Computed values

r²SCAN+rVV10 with HSE06 band edges predicts that Fm-3m MnS(100) with a P-1 HfZrO₄(001) [baddeleyite (001)] overlayer has a valence band offset of HfZrO₄ with respect to MnS of -2.81 eV and a conduction band offset of HfZrO₄ with respect to MnS of -0.26 eV.

r²SCAN+rVV10 with dielectric-dependent hybrid r²SCAN band edges gives F-43m ZnS(100) on F-43m CuCl(100), fit 2 (remark: not checked against measurements) a valence band offset of ZnS with respect to CuCl of -1.14 eV and a conduction band offset of ZnS with respect to CuCl of -0.23 eV.

r²SCAN+rVV10 with HSE06 band edges gives P2₁2₁2₁ BaGeO₃(001) with a C2/c CaAl₄O₇(100) overlayer a valence band offset of CaAl₄O₇ with respect to BaGeO₃ of 0.04 eV and a conduction band offset of CaAl₄O₇ with respect to BaGeO₃ of 0.41 eV.

r²SCAN+rVV10 with HSE06 band edges gives P4₂/mnm MgTa₂O₆(101) with a P4₂/n Ag₄SiO₄(110) overlayer a valence band offset of Ag₄SiO₄ with respect to MgTa₂O₆ of 2.35 eV and a conduction band offset of Ag₄SiO₄ with respect to MgTa₂O₆ of -0.30 eV.

r²SCAN+rVV10 with HSE06 band edges gives Pca2₁ Bi₂MoO₆(100) with a Fd-3m ZnAl₂O₄(110) overlayer a valence band offset of ZnAl₂O₄ with respect to Bi₂MoO₆ of 0.02 eV and a conduction band offset of ZnAl₂O₄ with respect to Bi₂MoO₆ of 3.02 eV.

r²SCAN+rVV10 with HSE06 band edges predicts that P2₁/c Sr₂B₂O₅(001) with a Pnma SrTa₂O₆(100) overlayer has a valence band offset of SrTa₂O₆ with respect to Sr₂B₂O₅ of 0.29 eV and a conduction band offset of SrTa₂O₆ with respect to Sr₂B₂O₅ of -1.08 eV.

r²SCAN+rVV10 with HSE06 band edges predicts that I-42m Ag2ZnSnS4(001) on P63/mmc WSe2(0001) has a valence band offset of Ag₂ZnSnS₄ with respect to WSe₂ of -0.17 eV and a conduction band offset of Ag₂ZnSnS₄ with respect to WSe₂ of -0.26 eV.

r²SCAN+rVV10 gives F-43m ZnTe(100) with a F-43m GaSb(100) overlayer, coincidence cell 2 a valence band offset of GaSb with respect to ZnTe of 0.44 eV. In experiments on the interface of GaSb with ZnTe, the valence band offset is 0.34 eV (in size, crystalline ZnTe on GaSb(110), photoemission).

r²SCAN+rVV10 with dielectric-dependent hybrid r²SCAN band edges gives I-42d AgInTe₂(001) with a F-43m CdTe(100) overlayer, coincidence cell 2 (remark: not checked against measurements) a valence band offset of CdTe with respect to AgInTe₂ of -0.46 eV and a conduction band offset of CdTe with respect to AgInTe₂ of 0.23 eV.

r²SCAN+rVV10 with HSE06 band edges predicts that Pnma NdScO₃(100) with a Fd-3m La₂Zr₂O₇(110) overlayer (remark: 4f levels left out) has a valence band offset of La₂Zr₂O₇ with respect to NdScO₃ of 0.25 eV and a conduction band offset of La₂Zr₂O₇ with respect to NdScO₃ of -0.32 eV.

HSE06 predicts that I-42d ZnGeAs2(110) on P-4m2 Ga2AsP(100) [zincblende (110)] (remark: not checked against measurements) has a valence band offset of ZnGeAs₂ with respect to Ga₂AsP of 0.27 eV and a conduction band offset of ZnGeAs₂ with respect to Ga₂AsP of -0.45 eV.

r²SCAN+rVV10 with dielectric-dependent hybrid r²SCAN band edges predicts that Fd-3m Ge(110) with a F-43m GaAs(110) overlayer, coincidence cell 2 (remark: this method missed its lab check) has a valence band offset of GaAs with respect to Ge of -0.65 eV and a conduction band offset of GaAs with respect to Ge of 0.09 eV. When the interface of GaAs with Ge is measured, the valence band offset is 0.52 eV (in size, (100) face, Ge grown on c(8x2) GaAs at 425 C, XPS). When the interface of Ge with GaAs is measured, the conduction band offset is 0.268 eV (GaAs's edge is the higher, 300 K).